Computed values

## aqueous equilibrium [Ru(H2O)6]³⁺ + C6H6NO6³⁻ ⇌ [Ru(C6H6NO6)(H2O)2] + 4 H2O, ligand, in any protonation state: nitrilotriacetate
ωB97M-V/SMD//B3LYP-D4 with 12 explicit outer waters results
remark: this method missed its lab check; the method's mean absolute error on like measurements is 1.8 log units
log K for binding at 25 °C: 26.6
ΔG° of reaction at 25 °C: -151.9 kJ mol⁻¹

## two-atom system of uncharged N and Ga in free space, lowest state identified, atoms colliding head-on, vs. initial relative kinetic energy
scalar-relativistic r²SCAN results
remark: not checked against measurements
turning-point distance for a collision energy of 1000 eV: 0.3794 Å
turning-point distance for a collision energy of 3000 eV: 0.2354 Å

## gas-phase ligand exchange InCp + AlCl3 → InCl + AlCpCl2
collision-limit rate theory on r²SCAN-D4//ωB97X-D3(BJ) results
remark: not checked against measurements; no saddle was found, and the real rate may be far lower; one step's saddle wasn't found in DFT
log10 of an upper limit on the rate constant (cm³ molecule⁻¹ s⁻¹) at 100 °C in the high-pressure limit: -12.6
log10 of an upper limit on the rate constant (cm³ molecule⁻¹ s⁻¹) at 200 °C in the high-pressure limit: -11.8
log10 of an upper limit on the rate constant (cm³ molecule⁻¹ s⁻¹) at 300 °C in the high-pressure limit: -11.3
log10 of an upper limit on the rate constant (cm³ molecule⁻¹ s⁻¹) at 400 °C in the high-pressure limit: -10.9

## two-atom system of uncharged As and Re in free space, lowest state found, referenced to the free atoms
scalar-relativistic CCSD(T) results
remark: not checked against measurements; lacks spin-orbit coupling, which matters here
two-body interaction energy at 1.6 Å separation: 10.35 eV
two-body interaction energy at 1.8 Å separation: 1.563 eV
two-body interaction energy at 2 Å separation: -1.533 eV
two-body interaction energy at 2.2 Å separation: -2.135 eV

## gaseous TiF2(NH2), name: amidodifluorotitanium
B2GP-PLYP-D3(BJ)//ωB97X-D3(BJ) results
remark: not checked against measurements; a ground state's spin is unsure
electron affinity (adiabatic): 0.39 eV
vertical electron detachment energy of the anion: 0.81 eV

## pristine Ru(0001), reaction [C5H14NSi]* + Hf(OtBu)4 → OtBu* + [C5H14NSi]Hf(OtBu)3* (Hf(OtBu)4 = tetrakis(tert-butoxo)hafnium) at a full inhibitor layer of (dimethylamino)trimethylsilane (bound by SiMe3(NMe2) → SiC5H14N* + ½ H2; 1.9 per nm²), less one molecule per cell,, in-plane cell area 1.57 nm², pressure of the gas 10 Pa
transition-state theory on optB88-vdW//r²SCAN+rVV10 results
remark: not checked against measurements; from a constrained structure, not a true saddle; with estimated vibrations
log10[k(250 °C)/s⁻¹] for the adsorbed precursor state reacting: -14.9

## gas-phase dissociative ionization e⁻ + Mo(NtBu)2(OH) → Mo(NtBu)(OH) + NtBu⁺ (rearranged) + 2 e⁻
r²SCAN-D4//ωB97X-D3(BJ) results
remark: not checked against measurements
thermochemical threshold at 0 K: 10.33 eV

## amorphous Al2O3 with 7.2 OH per 100 Å² of surface, reaction WF6 → WF5* + F* at a full inhibitor layer of acetic acid (bound by AcOH + OH* → C2H3O2* + H2O; 5.4 per nm²), A = 1.11 nm² per cell
HSE06-D3(BJ)//r²SCAN+rVV10 results
remark: not checked against measurements; one patch of a glass that a learned potential made; other bonds change too; the reference layer relaxed to a lower form; the slab has a lower form
E(adsorbed products) − E(separated reactants): 0.30 eV

## beta-Si3N4 in P63/m, C on Si's site next to a vacancy of N, charge +3, Cs symmetry, local vibrational mode: the 2nd highest of 2
r²SCAN results
harmonic vibrational frequency: 1225 cm-1
harmonic vibrational wavenumber after ¹²C → ¹³C isotopic substitution of the defect's C: 1197 cm-1

## InGaZnO4 in P2/m, Sn on In's site next to a vacancy of Zn, Ga and Zn ordered in rows, charge 0, spin 1/2, on the In site with 6 O at a mean 2.19 Å, about C1 symmetry, nucleus: Ga with 5 O at 1.86 to 2.17 Å, 1.89 Å from the atom with the most spin
HSE06 results
remark: this charge is never the stable one; the isotropic part lacks core polarization
isotropic hyperfine parameter a(⁶⁹Ga): -99.1 MHz
b(⁶⁹Ga) (axial hf term, A∥ = a + 2b): -1.03 MHz

## O interstitial in a monoclinic HfO2(010) stack sandwiched between TiN(001) electrodes, with 3.7 more O atoms per nm², 2.0 Å from the outermost atomic plane of the electrode at interface 2, 9.4×10¹³ cm⁻²
r²SCAN results
remark: one site in one model
ΔN_Bader of the electrode due to the defect (positive for electrons gained): -0.99
d_min of the O atom (bond to Hf): 2.03 Å
Bader charge of the O atom: -1.31 e

## splitting of a free MoF2Cl4 molecule into neutral MoFCl4 and F fragments
ωB97M-V//ωB97X-D3(BJ) results
remark: not checked against measurements
energy required to break the bond at T = 0 K: 2.64 eV

## the reaction Ti(NH)Cl4* → Ti(NH)Cl3* + Cl* on N/Ti-terminated TiN(100)
optB88-vdW//rev-vdW-DF2 results
remark: this method puts whole depositions too far uphill
energy change of the surface reaction, each species adsorbed on its own: -0.75 eV

## Pca2₁ HfO2 with 12.5% Y on cation sites, compensated by vacancies on 3.12% of O sites, fully relaxed (zero stress), one Hf28Y4O62 SQS realization, single ferroelectric domain, Voigt axes 1 ∥ long lattice vector and 3 ∥ P counted from fluorite
r²SCAN results
remark: not checked against measurements
piezoelectric constant e33: -0.67 C m⁻²
piezoelectric constant e31: -0.60 C m⁻²
piezoelectric constant e32: -1.04 C m⁻²
piezoelectric constant e15: 0.08 C m⁻²
piezoelectric constant e24: 0.63 C m⁻²

## electron-induced dipolar dissociation of gaseous GeOBr2 into O⁻ and GeBr2⁺
PBE0-D3(BJ)//ωB97X-D3(BJ) results
remark: not checked against measurements
thermochemical threshold at 0 K: 11.43 eV

## CF3* → CF2* + F* on W(110)
optB88-vdW//rev-vdW-DF2 results
remark: not checked against measurements
energy change of the surface reaction, each species adsorbed on its own: -0.94 eV

## diamond-cubic Ge in Fd-3m, Zn on Ge's site, charge -2, no free-carrier scattering, 1e20 defects/cm³
HSE06 (partly with r²SCAN force constants) + T-matrix and Boltzmann transport results
remark: the same calculation in r2SCAN missed its lab check on dopants that give free carriers
phonon thermal conductivity at 200 K: 71.9 W/(m·K)
phonon thermal conductivity at 400 K: 38.0 W/(m·K)
phonon thermal conductivity at 600 K: 25.8 W/(m·K)

## CCHCHCHCHCC(ads) on Mo(110)
rev-vdW-DF2 results
remark: this method missed its lab check
formation energy ΔEf with respect to gaseous CH4 and H2: 5.32 eV

## amorphous In-Ga-Zn oxide (In:Ga:Zn = 4:1:1), In atom (bonded to 6 O; 3.89 Å from the defect) at an O vacancy (charge +2; the missing O was bonded to 2 In and 1 Ga; nearest metals In at 2.1 Å, In at 2.2 Å, Ga at 2.2 Å, In at 3.2 Å and In at 3.9 Å)
HSE06 on r²SCAN geometries results
remark: such values missed their lab check, which had only other elements; a learned potential made the glass
¹¹⁵In nuclear quadrupole coupling constant (C_Q): -189 MHz

## near-interfacial V_In defect with one H atom added, a-HfO2 on a-In2O3, at a depth of 3.0 Å in amorphous In2O3 from interface 1
r²SCAN results
remark: one site in one model; a metastable level in HSE06; the glass itself may hold the carrier; includes a wider rearrangement of the stack; a broken-symmetry spin state; its depth differs with its charge; the same calculation in HSE06 missed its lab check
(+4/+3) charge transition level above the VBM of amorphous In2O3: 0.12 eV
(+3/+2) charge transition level above the VBM of amorphous In2O3: 0.29 eV

## boron nitride (BN) in #216, Si_N center, charge state +2, 3 unpaired electrons
HSE06 results
remark: its small supercell probably lowers the symmetry; from a small supercell, whose images affect the defect strongly
smallest eigenvalue of the on-site force-constant matrix of Si: 27.7 eV/Å²
intermediate principal value of the onsite force-constant tensor Φii of the silicon atom: 27.8 eV/Å²
on-site force constant of Si along the stiffest direction: 27.8 eV/Å²

## Tl-doped β-Ga$_{2}$O$_{3}$ (C2/m, 8.33% of Ga sites substituted, 3.2×10²¹ cm⁻³), r2SCAN cell dimensions of the dopant-free crystal, periodic neutral dopants on 6-coordinate sites with O ligands, local point group m, spin-orbit effects excluded
HSE06 on r²SCAN geometries results
remark: not checked against measurements
folding-corrected conduction band slope dE/dk relative to the undoped band's, at the energy one electron per dopant would fill up to: 0.83
Bloch spectral weight of the unfolded CB where EF would lie if each dopant donated one electron: 61 %
Tl character of the conduction band at the Fermi level corresponding to one electron per dopant: 33 %
projected weight of the undoped conduction band on the atom to be replaced, at the level one electron per dopant would reach: 4.1 %

## monoclinic (P21/c) ZrO2 with Ce on 6.25% of the cation sites, clamped to the polar phase's (111) plane at -3% biaxial strain, in its own lowest orientation, one quasi-random Zr30Ce2O64 cell
r²SCAN+rVV10 results
mass density ρ: 6.076 g cm⁻³
effective infrared-active mode frequency: 340 cm-1

## electron-induced dipolar dissociation of gaseous C2F3I into I⁻ and C2F3⁺, parent molecule: trifluoroiodoethylene
ωB97M-V//ωB97X-D3(BJ) results
remark: not checked against measurements; a ground state's spin is unsure
thermochemical threshold at 0 K: 9.82 eV